DFT results

Q: What does HISS give for WBi₂O₆ in P4₂/mnm?
A: The calculated widest gap in the density of states around E_F is 2.802 eV and the calculated gap between the highest occupied and lowest unoccupied levels is 2.802 eV.

Q: What does HSEsol give for W₄LaNa₅O₁₆ in I4₁/a?
A: The calculated widest gap in the density of states around E_F is 6.432 eV and the calculated gap between the highest occupied and lowest unoccupied levels is 6.432 eV.

Task: estimate the DFT (r2SCAN) result for a neutral Y vacancy in YGaF6 in Fm-3m (32-atom cell).
Answer: calculated widest gap in the density of states around E_F 7.218 eV and calculated gap between the highest occupied and lowest unoccupied levels 0.000 eV

Q: What does DFT (r2SCAN) give for the point defect V_{Li} (q = 0) in MnLiNaS₂ in P1 (30-site supercell)?
A: The calculated widest gap in the density of states around E_F is 2.176 eV and the calculated gap between the highest occupied and lowest unoccupied levels is 0.000 eV.

Task: estimate the hybrid DFT (HSE06) result for the point defect As_{O} in cubic Y₂O₃ in Ia3̄ (1 out of 24).
Answer: calculated widest gap in the density of states around E_F 1.742 eV, calculated gap between the highest occupied and lowest unoccupied levels 1.742 eV, total spin moment m_s of the cell 1 Bohr magnetons and largest atomic spin magnetic moment 0.302 Bohr magnetons
When undoped Y2O3 (Ia-3) is measured, the band gap is 5.6 eV (approximate).

Q: What does hybrid DFT (HSE06) give for Ti substituting for As (6-fold site) in As2Se3 in C2/m (8.33% Ti)?
A: The calculated widest gap in the density of states around E_F is 0.818 eV.
Experiment gives undoped As2Se3 (amorphous) an optical gap of 1.8 eV (approximate).

Q: What does DSH give for scheelite ZrGeO₄?
A: The calculated widest gap in the density of states around E_F is 6.998 eV and the calculated gap between the highest occupied and lowest unoccupied levels is 6.998 eV.

Task: estimate the hybrid DFT (HSE06) result for Pb5SSe3Te in Cm.
Answer: calculated widest gap in the density of states around E_F 0.894 eV and calculated gap between the highest occupied and lowest unoccupied levels 0.894 eV

Task: estimate the hybrid DFT (HSE06) result for Cl substituting for N (site 1 of 2) in orthorhombic BeSiN2 in Pna21 (6.25% Cl).
Answer: calculated widest gap in the density of states around E_F 2.799 eV and calculated gap between the highest occupied and lowest unoccupied levels 2.716 eV

Task: estimate the DFT (r2SCAN) result for Sn substituting for Zr in a sheet of ZrPtSSe3 (1 in 6).
Answer: calculated widest gap in the density of states around E_F 0.977 eV and calculated gap between the highest occupied and lowest unoccupied levels 0.977 eV

Q: What does hybrid DFT (HSE06) give for the point defect Cl_{S} in Ga₂S₂Te in I4₁md (1 out of 12)?
A: The calculated widest gap in the density of states around E_F is 1.655 eV and the calculated gap between the highest occupied and lowest unoccupied levels is 0.000 eV.

Task: estimate the DSH result for the point defect F_{Cl} (site 1 of 2) in RbICl₆ in C2/m (1 out of 24) (remark: doubtful: the cells may differ in a second way, such as a distortion that only some of them made, so their differences needn't come from the stated change).
Answer: calculated widest gap in the density of states around E_F 3.429 eV and calculated gap between the highest occupied and lowest unoccupied levels 3.429 eV

Q: What does DFT (r2SCAN) give for the point defect Ge_{Pb} (site 2 of 2) in Pb₂FeAcO₆ in R3 (1 out of 6)?
A: The calculated widest gap in the density of states around E_F is 0.664 eV and the calculated gap between the highest occupied and lowest unoccupied levels is 0.664 eV.

Task: estimate the DFT (PBEsol) result for Al₇PAs₆ in Cm.
Answer: calculated widest gap in the density of states around E_F 1.324 eV and calculated gap between the highest occupied and lowest unoccupied levels 1.324 eV

Q: What does HSE06+D3(BJ) give for the point defect V_{I} (q = 0) in CaI₂ in R3̄m (36-site supercell)?
A: The calculated widest gap in the density of states around E_F is 2.734 eV, the calculated gap between the highest occupied and lowest unoccupied levels is 1.496 eV, the total spin moment m_s of the cell is 1 Bohr magnetons and the largest atomic spin magnetic moment is 0.042 Bohr magnetons.
When undoped CaI2 (P-3m1) is measured, the band gap is 6.0 eV.

Q: What does DD-RSH-CAM give for a neutral O vacancy (next to 3 Sc) in Y2LuScO6 in P-6m2 (30-atom cell)?
A: The calculated widest gap in the density of states around E_F is 2.862 eV and the calculated gap between the highest occupied and lowest unoccupied levels is 2.736 eV.